Calculated properties

Within DFT-r2SCAN, Au substituting for Pt in B20 PtAl in P213 (1 in 32) is found to have a unit-cell edge length a of 4.883 Å, an average bond length at the dopant site (7 nearest neighbors) of 2.671 Å and a relative change in volume per atom of 0.276 %.

A nanosheet of V2Se3 in C2/m, no. 12 (thickness 1 layer) was studied in r2SCAN+D3(BJ) (remark: doubtful: the average over energy may be far from the value at the Fermi level itself, and can even change the other way), where its electronic DOS in a window of about ±0.2 eV centered on the Fermi energy equals 0.363 states/eV per atom.

Ge substituting for Si (GeSi) in Ba3Ga2Si2 in C2/m, no. 12 (substitution level 1/10) was studied in HISS, where its electronic DOS in a window of about ±0.4 eV centered on the Fermi energy equals 0.293 states/eV per atom.

Within DFT-HSE06, a (110)-oriented surface of NaNiO2 in P21/c, no. 14 (11.7 Å thick film) is found to have a net magnetization of 0.25 μB per atom.